First-principles data

Compound  Symmetry  Method  Width of the voltage window against Li [V]
CsLiCl2  P3121  PBE0  3.90